compound & space group & system & method & remark & lattice thermal conductivity κ_L along c at room temperature [W m⁻¹ K⁻¹] \\
\hline
Ag2CuPS4 & I-4 & - & r2SCAN & doubtful & 0.378 \\
CdHgS2 & P3m1 & 2/2 superlattice & r2SCAN & doubtful & 1.003 \\